formula  system  functional  remark  result
the aqueous conversion of [Ni(C8H4O4)(H2O)5] (octahedral, triplet, ligand bound by 1 carboxyl O) to [Ni(C8H4O4)(H2O)4] (octahedral, triplet, ligand bound by 2 carboxyl O)  balanced by liquid water; ligand, in any protonation state: phthalate  ωB97M-V/SMD//B3LYP-D4 with no outer waters  not checked against measurements  standard Gibbs energy change (ΔG°, 25 °C) 3.1 kJ/mol
the reaction CHNH* → HCN* + H* on Mo(111)  -  rev-vdW-DF2  -  stretched N-H bond length in the TS geometry (bond breaking) 1.37 Å; imaginary frequency of the transition state (magnitude, rigid slab) 1227 cm-1; net Bader charge on the adsorbate in the activated complex -1.51 e; zero-point energy correction to the forward activation energy -0.17 eV
monoclinic HfO2  C_O-Sr_Hf complex, charge +2, at a 3-fold site of O, C1 symmetry, atom: the defect's C, with 2 O and 2 Hf as neighbours  DFT-r2SCAN  -  largest eigenvalue of the on-site force-constant matrix (all other atoms held fixed) 52.5 eV/Å²; self-force constant along the middle principal axis with the rest of the lattice frozen 37.0 eV/Å²; minimum principal value of the onsite force-constant tensor Φ_ii (all other atoms clamped) 14.4 eV/Å²
pristine TiN(100)  reaction Ru(chd)(CO)3 → Ru(chd)(CO)2* + CO* (Ru(chd)(CO)3 = tricarbonyl(1,3-cyclohexadiene)ruthenium) at a full inhibitor layer of acetic acid (bound by AcOH → C2H3O2* + ½ H2; 5.6 per nm²), surface cell area 1.78 nm², p = 10 Pa  transition-state theory on r2SCAN+rVV10  not checked against measurements; from a constrained structure, not a true saddle; its electronic state is in doubt; the final products' energy is unknown; with estimated vibrations  log10 of the net rate per site in s⁻¹ at 150 °C, ignoring competing reactions -40.5; log10 of the net rate per site in s⁻¹ at 250 °C, ignoring competing reactions -33.3; log10 of the net rate per site in s⁻¹ at 350 °C, ignoring competing reactions -28.4
amorphous Si3N4 with 4.3 NH2 and 4.3 NH per nm²  reaction N-H* + Ru(EtCp)2 → N-Ru(EtCp)* + EtCpH (Ru(EtCp)2 = bis(ethylcyclopentadienyl)ruthenium) at a full inhibitor layer of benzotriazole (bound by benzotriazole + NH2* → C6H4N3* + NH3; 3.4 per nm²), 1.16 nm² cell  rev-vdW-DF2//r2SCAN+rVV10  not checked against measurements; a structure isn't fully relaxed; from a constrained structure, not a true saddle; its edge-sharing tetrahedra may be unusually reactive; one patch of a glass that a learned potential made; the slab has a lower form  E_TS − E(separated reactants) 5.89 eV; reaction barrier from the adsorbed state 6.52 eV; E_TS(inhibited) − E_TS(uninhibited), each at its best site 4.27 eV
gas-phase dissociation Pd(acac)2 → Pd(acac) + acac  acac: acetylacetonato  r2SCAN-D4//ωB97X-D3(BJ)  not checked against measurements  BDE at 0 K 3.80 eV
a shorted capacitor of polar (Pca21) Hf0.5Zr0.5O2 (001) between Al(111) electrodes  8 cation planes thick, ordered alloy, fcc Al strained to fit the film, abrupt single-domain model, polarization counted from cubic fluorite, planes counted from the interface that the polarization points away from  r2SCAN+rVV10  not checked against measurements; the electrode is strained by up to 6.9%  DOS at the Fermi level in cation layer 1 0.087 per eV per cation; DOS at the Fermi level in cation layer 2 0.0041 per eV per cation; DOS at the Fermi level in cation layer 3 0.00034 per eV per cation; DOS at the Fermi level in cation layer 4 3.6e-05 per eV per cation; DOS at the Fermi level in cation layer 5 7.5e-05 per eV per cation; DOS at the Fermi level in cation layer 6 0.0010 per eV per cation
the gas-phase dissociative electron attachment e⁻ + GeH2(iBu) → GeH2⁻ + iBu  -  PBE0-D3(BJ)//ωB97X-D3(BJ)  not checked against measurements  E_th (thermochemical, 0 K) 0.95 eV
Si(100)-(2×1), with one Cl on each dimer atom  inhibitor layer of butanethiol (bound by BuSH + Cl* → C4H9S* + HCl), 1.18 nm² cell  r2SCAN+rVV10  this method missed its lab check on layers' densities and losses; the full layer is unfavourable at 200 °C and 100 Pa; this layer may not form  ΔE_rxn per added molecule, 5.9 → 6.8 nm⁻² 0.16 eV
bare Cu(111)  reaction AlHMe2 → AlHMe* + Me* (AlHMe2 = hydridodimethylaluminium), 0.88 nm² cell  RPBE//r2SCAN+rVV10  r2SCAN+rVV10 missed its lab check on barriers  reaction barrier from the adsorbed state 0.70 eV; E_TS − E(separated reactants) 0.13 eV
amorphous In-Ga-Zn oxide (In:Ga:Zn = 2:1:3)  Ga atom (bonded to 5 O; to 4 O without the defect; 3.12 Å from the defect) at an O vacancy holding one H (charge +1; as H on metal; the missing O was bonded to 1 In and 2 Zn; nearest metals Zn at 2.0 Å, Zn at 2.2 Å, In at 2.5 Å, Zn at 3.0 Å and In at 3.1 Å)  HSE06 on r2SCAN geometries  such values missed their lab check; a learned potential made the glass  ⁷¹Ga QCC (C_Q) 14.3 MHz
amorphous SiO2 (4.1 OH/nm²)  etch step (*O)2SiF(OH) + HF(g) + H2O(g) → (*O)SiF2(OH) + *OH + H2O(g) (HF breaking the Si-O back bond, with H2O as the proton's relay), initial Si site coordination: 1 F at 1.59 Å + 3 O at 1.59/1.61/1.63 Å, A_cell = 1.45 nm²  ωB97M-V//r2SCAN+rVV10 with a CCSD(T) cluster correction  r2SCAN+rVV10 missed its lab check on barriers; one patch of a glass that a learned potential made; one site of one small amorphous model; the reference surface relaxed to a lower form; the surface is metastable, as it has a lower form  forward activation barrier from an intermediate state 0.30 eV; transition-state energy vs. reactants at infinite separation -0.71 eV; backward barrier from an intermediate 0.31 eV